First-principles data

Task: estimate the r2SCAN ΔSCF on r2SCAN+rVV10 geometries result for an N atom (in C4H12N, which has no bond to the surface; bonded to 2 H and 2 C; donating 2 H bonds to O) of reacted HNEt2 (turned into C4H12N (with H from the slab, with no bond to the surface)) on a-SiO2 (4.1 OH/nm²) (adsorption density 0.69 nm⁻²) (remark: not checked against measurements; one small patch, and a learned potential made the glass; the surface is metastable, as it has a lower form; other products may be lower).
Answer: core-level N 1s binding-energy shift (relative to N bonded to H and 2 C in gaseous HNEt2) 2.70 eV, initial-state part of the N 1s shift (relative to N bonded to H and 2 C in gaseous HNEt2) 3.55 eV and final-state (screening) part of the N 1s shift (relative to N bonded to H and 2 C in gaseous HNEt2) -0.85 eV